First-principles data

Ni3Si [Pm-3m, #221], interstitial Si (Si_i), one host Ni atom pushed out of its lattice position
functional: DFT (r2SCAN)
relaxation volume (216-site supercell): 21.0 Å³
distance from the defect atom to the nearest Ni atom: 2.09 Å
Bader charge of the Si defect atom: 0.79 e

fluorite-type CoSi2 [Fm-3m, #225], Pd atom occupying a Co lattice site adjacent to a vacancy on the Co sublattice (Pd_Co–V_Co), in the lowest-lying minimum on its diffusion path
functional: DFT (PBEsol)
remark: not checked against measurements
relaxation volume: 3.1 Å³